Calculated properties

Compound; Symmetry; System; Method; Remark; Bulk modulus [GPa]; lab value
SrSc₂ZrO₆; Pmc2₁; -; MACE-MPA-0 (machine-learned potential); -; 156; -
Ni₂MnSi; Fm3̄m; -; PBEsol; -; 204; -
BaNCOCl; P2₁/m; -; SevenNet-l3i5 (machine-learned potential); -; 30; -
BC8 C; -; -; PBEsol; -; 409; C (diamond, Fd-3m): bulk modulus 435 GPa
Ta₄FeTe₄Se₄; F4̄3m; -; MACE-MPA-0 (machine-learned potential); not the ground state; 69; -
FePt₂Li; P4/mmm; -; PBEsol; not the ground state; 177; -
YSc₂N₃; P3̄m1; -; PBE; -; 181; -
YbMn₂SbBi; P3m1; -; MACE-MPA-0 (machine-learned potential); -; 36; -
SnSi₂; Imma; -; PET-MAD-S 1.6 (machine-learned potential); -; 68; -
Ga₃P₂As; Imm2; at the lattice parameters of In₃P₂As; PBEsol; -; 21; -
ScBa2Cu3O7; Pmmm; -; SevenNet-0 (machine-learned potential); -; 102; -
Pb2TiTaO6; P4/mmm; -; MACE-MPA-0 (machine-learned potential); -; 158; -